Computed values

HSE06 predicts that Al on Hf's site next to Ta on Hf's site in HfO2 (Pca21) (charge +1, spin 1/2, about C1 symmetry, nucleus: Hf with 7 O at 2.04 to 2.26 Å, 3.68 Å from the atom with the most spin) (remark: the electron may be partly the host's own; the isotropic part lacks core polarization) has an isotropic ¹⁷⁷Hf hyperfine coupling a of -5.41 MHz and an axial ¹⁷⁷Hf hyperfine coupling b (A∥ = a + 2b) of 0.17 MHz.